ωB97M-V//r2SCAN+rVV10 predicts that the reaction Ga* + F* + HI(g) → GaI* + HF(g) at a top Ga atom (originally bonded to 5 F) on GaF3(01-12) at its fivefold site (2.01 nm² surface cell) (remark: not checked against measurements; a state may be metastable) has a reaction energy of the ligand uptake step of -0.36 eV.

r2SCAN + Boltzmann transport with a constant mean free path predicts that Zr5Pb3 in P63/mcm (r2SCAN structure) (remark: not checked against measurements) has a Δρ⊥/ρ0 (orbital, averaged over three axes, Bλ = 100 T·nm) of 2.3 %, a Δρ⊥/ρ0 (orbital, averaged over three axes, Bλ = 1000 T·nm) of 58 %, an ordinary (orbital) longitudinal magnetoresistance averaged over three axes at a field–mean-free-path product of 100 T nm of 1.1 % and an ordinary (orbital) longitudinal magnetoresistance averaged over three axes at a field–mean-free-path product of 1000 T nm of 21 %.

r2SCAN with HSE06 band edges predicts that the Al_{Si} defect in zinc blende GeSi in F-43m (remark: this method missed its lab check) has a maximum stable charge state, q_max of 0.00 e and a lowest value of q among the stable charge states of -1 e.

DFT-HSE06 gives the Mo_{i} defect in monoclinic hafnium(IV) oxide in P21/c (overall spin moment 2 μB when the defect charge is +2, 1 μB when it is +1, metastable arrangement when it is +1) (remark: such values missed their lab check) a photoluminescence linewidth at 0 K for recombination of a conduction-band electron with the defect in charge state +2 of 0.48 eV.

PBEsol ΔSCF on r2SCAN+rVV10 geometries predicts that a C atom (bonded to H and 2 O, and to O of the surface) of intact adsorbed HCOOH on bare, unpassivated (100) MgO (adsorbed at a surface density of 0.71 × 10¹⁴ per cm²) (remark: not checked against measurements; at best metastable, as a reacted form is lower) has a C 1s binding energy shift vs. gaseous HCOOH (reference C bonded to H and 2 O) of -2.47 eV.

PBEsol ΔSCF on HSE06 geometries gives a Si atom (bonded to 3 Si at 2.35 to 2.38 Å; 0.0 Å from the defect's centre; 0.4 Å into the Si from the Si/SiO2 interface at the channel's upper face) at a Si dangling bond (backed by three Si) (charge -1; 0.4 Å into the Si from the Si/SiO2 interface at the channel's upper face) in a stack of HfO2/SiO2 on Si(001) (model 2) (remark: atoms' shifts narrowly missed their lab check; one small model of the interface; the frozen core made Si's shifts 12% too large in test molecules) a Si 2p CLS vs. the average BE inside defect-free Si of -1.17 eV, a ΔE_init(Si 2p) relative to the mean binding energy inside the defect-free Si of -1.12 eV and a total minus initial-state Si 2p binding energy shift, both relative to the interior average of the defect-free Si of -0.05 eV.

optB88-vdW//rev-vdW-DF2 gives Ir(CH2CHCH2)(CH2CCH2)(ads) → Ir(CH2CHCH2)(ads) + CH2CCH2(ads) on Ir(111) (remark: this method puts whole depositions too far uphill) a reaction energy with each species adsorbed separately of 0.09 eV.

rev-vdW-DF2 gives an ordered monolayer of the thiol C11H25NS (R-SH → RS* + H*, R = 11-aminoundecyl, H* on a surface anion) on bare (0001) surface of α-Al2O3 (5.11 molecules/nm², 1 per cell) (remark: this kind of calculation missed its lab check) a monolayer height, measured from the uncoated surface's highest atom to the molecules' highest atom with H omitted of 15.6 Å.

HSE06 + Boltzmann transport with a constant mean free path gives YRh2B2C in I4/mmm (r2SCAN structure) (remark: the same calculation in r2SCAN missed its lab check) an ordinary Hall coefficient for B ∥ a and ωcτ ≪ 1 at 295 K (RH < 0 for electrons) of 2.33 ×10⁻¹⁰ m³/C, a weak-field ordinary Hall constant at 295 K for a c-axis field (positive if hole-like) of 2.09 ×10⁻¹⁰ m³/C and an ordinary RH at 295 K (low-field limit, directional average, negative if electron-like) of 2.25 ×10⁻¹⁰ m³/C.

PBEsol on rescaled r2SCAN geometries predicts that the substitutional Al-Cl pair (both on Cu sites) in copper in Fm-3m (separated by 3.77 Å, their lattice sites by 3.57 Å, 4 host atoms adjacent to both, 108-site supercell) (remark: the same calculation in r2SCAN missed its lab check on indium's pairs in Cu and Ag) has a pair binding energy (positive when binding is favorable) of -0.003 eV.

CCSD(T)//ωB97X-D3(BJ) gives the gas-phase electron-impact dissociative ionization TiOBr2 + e⁻ → Br⁺ + TiOBr + 2e⁻ (remark: not checked against measurements; some of this molecule's thresholds have a large triples correction) a thermochemical threshold at 0 K of 15.73 eV.

HISS predicts that regular network O atom close to the interface of amorphous HfO2 on amorphous InGaZnO4 (1.4 Å into the amorphous InGaZnO4 from interface 1, total charge +1, reaction: O-H → H on another O, sought towards the channel's middle) (remark: one path at one site in one model; the products have a lower arrangement; not checked against measurements) has a reverse reaction barrier of 0.26 eV and an energy of the final state relative to the initial state of 0.25 eV.

PBEsol + Landauer transport predicts that Mn impurity at the hcp Ru (11-23)[1-100] symmetric tilt GB (substitutional solute on the Ru site, 3.63 atoms nm⁻²) (remark: the same calculation in r2SCAN missed its lab check on pure metals' clean boundaries; what a magnetic solute adds depends strongly on the functional; may not be converged) has a RA_doped − RA_clean of -0.020 fΩ m², an AR of 0.628 fΩ m², a mean electron reflectivity of 52.1 % and a Landauer conductance per unit area of 0.8293 ×10¹⁵ S/m².

DD-PBE0 on HSE06 geometries gives the Ni_{Si} defect in elemental silicon (charge -2, spin 1, about C3v symmetry, nucleus: Si with 4 Si at 2.35 to 2.36 Å, 6.02 Å from the atom with the most spin, mean of 3 alike) a net unpaired spin inside the atomic Voronoi polyhedron of 0.011 electrons.

ωB97M-V//ωB97X-D3(BJ) gives the gas-phase dissociative electron attachment e⁻ + Nb(NMe2) → Nb⁻ + NMe2 (remark: not checked against measurements; an atom's spin-orbit lowering may be too small) a thermochemical threshold at 0 K of 2.65 eV.

rev-vdW-DF2 predicts that the MoSe2 (bottom)/H-MoSTe (top) bilayer with AbA CaC stacking and S-Mo-Te planes in ascending order (sites labeled bottom to top, uppercase for anions and lowercase for cations, strained to the same lattice parameter) (remark: not checked against measurements) has a potential step (top vacuum minus bottom vacuum) of 1434.5 mV, an interlayer C-mode frequency (rigid-layer approximation) of 17.1 1/cm and an interlayer breathing mode of rigid layers of 30.7 1/cm.

DFT-r2SCAN gives Si substituting for Al at the (211) twin boundary in θ-CuAl2 (substituting for Al 3.0 Å from the boundary plane, one solute atom per 0.74 nm²) (remark: not checked against measurements) a solute segregation energy, referenced to a substitutional site in bulk CuAl2 (negative values favour segregation) of 0.02 eV.

rev-vdW-DF2 with HSE06 band edges gives As on In's site in bixbyite In2O3 in Ia-3 (on the 8a site with 6 O neighbours at a mean 2.18 Å, with the pure elements as reservoirs) (remark: a lower state may be missing; not checked against measurements) a defect formation energy E^f for a mid-gap Fermi level of -0.30 eV and a defect charge state q (EF at midgap) of 2 e.

LAK on r2SCAN geometries predicts that an O atom (bonded to 2 In, 1 Ga and 1 Zn; 2.31 Å from the defect) at interstitial H (charge +1; as a hydroxyl; nearest metals Zn at 2.4 Å, Ga at 2.5 Å, In at 2.8 Å, In at 2.9 Å and Zn at 2.9 Å) in InGaZnO4 (amorphous) (remark: such values missed their lab check; a learned potential made the glass; includes a lasting rearrangement of the glass) has a ¹⁷O quadrupole coupling C_Q (eQV_zz/h) of -3.27 MHz.

HSE06+rVV10 on r2SCAN+rVV10 geometries predicts that one Mo atom on defect-free freestanding single-layer 1H-MoS2 (adatom binding site, substrate supercell of 81 atoms) has a HOMO energy relative to the vacuum level on the atom's side of -4.98 eV and an energy of the lowest unoccupied state referenced to the atom-side vacuum level of -3.90 eV.

a mean-field microkinetic model on rev-vdW-DF2 (worse than guessing on published processes) gives three-step thermal ALD of Mo on the Mo(110) surface with sequential MoOCl3, HI and H2 exposures (doses: 10 Pa for 2 s then 100 Pa for 10 s then 100 Pa for 10 s, with 5 s purges) (remark: this model missed its lab check; saturation is unsure, as dense layers rebuild the surface; rests on which adsorbates are assumed to crowd each other; by-products leave only because the model's crowding weakens their binding; the window has gaps) a lower limit of the ALD temperature window (scanned from 50 to 400 °C) of 150 °C.

DFT-r2SCAN predicts that titanium disilicide in Fddd (C54 structure, axes b < a < c, in biaxial tension in (100), equal strains in the plane, free along its normal) has a smallest elastic wave modulus when biaxially strained by 8% of 33.6 GPa.

DFT-PBEsol gives substitutional Cl at the O site in amorphous Al2O3 between two Ru(0001) electrodes (2.0 Å from the outermost electrode layer at interface 1, site with 2 Al + 1 Ru nearest neighbours, areal density 10.5×10¹³ cm⁻²) (remark: one site in one model; the defect moves or rebonds away from this site; only its sign was checked against measurements) an electron barrier shift (positive for an increase in effective work function) of -0.49 eV.

rev-vdW-DF2 gives CO2 on Al/Rh-terminated RhAl(110) a d_min(O–Al), adsorbate O to surface Al of 1.93 Å, a d_min(C–Rh), adsorbate C to surface Rh of 2.04 Å, a d_min(C–Al), adsorbate C to surface Al of 2.47 Å and an adsorbate O–C bond length of 1.30 Å.

LAK on r2SCAN geometries predicts that InAs (F-43m) with C on 3.12% of the As sites (5.6×10²⁰ cm⁻³) (periodic array of neutral dopants, at the undoped r2SCAN+rVV10 lattice, no spin-orbit coupling) (remark: not checked against measurements) has a Fermi energy measured down from the top of the valence band in the dopant-free host with as many holes and a uniform neutralizing background of 0.175 eV.

a collision-limit estimate on PBE0-D3(BJ) gives the gas-phase reaction GeCl2(NH3) → GeCl2 + NH3 (remark: not checked against measurements) a maximum possible log10 k∞ at 200 °C, k∞ in s⁻¹ of 7.3, a maximum possible log10 k∞ at 300 °C, k∞ in s⁻¹ of 9.0 and a maximum possible log10 k∞ at 400 °C, k∞ in s⁻¹ of 10.1.

r2SCAN+rVV10 on rev-vdW-DF2 geometries predicts that an ordered monolayer of the silanetriol C11H26O4Si (O-H* + R-Si(OH)3 → O-Si(OH)2R* + H2O, R = 11-hydroxyundecyl) on β-Si3N4(0001) surface bearing 6.0 OH and 6.0 NH per square nanometer (4 molecules/nm², 2 per cell) (remark: this kind of calculation missed its lab check; such changes were mostly too negative; the silanes aren't cross-linked) has a ΔWF upon coating (vacuum-level offset, band bending not included) of -1.02 eV.

r2SCAN+rVV10 on rescaled rev-vdW-DF2 geometries gives the MnP-type RhSi(011) slab with one Hf-for-Si substitution 1.4 Å from its Si-terminated surface (b < a < c setting) (remark: the same calculation in rev-vdW-DF2 missed its lab check on pure metals; a whole plane shifted sideways, so it may depend on the slab's size) a substitutional energy of Hf at the Si site (μ_Hf and μ_Si from the pure solids) of 1.12 eV.

B3LYP-D4/C-PCM with no outer waters gives the dication [Ni(NH3)3(H2O)3]²⁺ in water (octahedral triplet, two unpaired electrons) an oxygen–hydrogen bond length for the most positive hydrogen of 0.971 Å, a zero-point energy (ZPE) of 493.9 kJ mol⁻¹ and a co-ordination number of the nickel centre of 6.

RPBE predicts that the Ga_{Pt} defect in platinum (remark: the same calculation in PBEsol missed its lab check) has an isotropic elastic dipole (positive for lattice expansion) of -1.5 eV.

transition-state theory on HSE06-D3(BJ)//r2SCAN+rVV10 gives H2O adsorbed on a full inhibitor layer of aniline (bound by aniline + OH* → C6H6N* + H2O; 2.3 per nm²) on hydroxylated monoclinic ZrO2(-111), with 4.5 bridging OH per nm² (1.33 nm² cell, gas at 10 Pa) (remark: r2SCAN+rVV10 missed its lab check on layers' densities and losses) a base-10 logarithm of the equilibrium fractional coverage of the intact adsorbate at 250 °C, without reactions of -4.1.

DFT-r2SCAN gives HfO2 in the tetragonal P42/nmc phase with 6.25% indium and 6.25% niobium substitution on the cation sublattice (stress-free, Hf28In2Nb2O64 SQS supercell, one configuration) (remark: the same calculation in r2SCAN+rVV10 missed its lab check; the tetragonal cell is distorted, and is tetragonal only on average) a ΔE relative to the polar Pca2_1 phase of 62.6 meV per formula unit.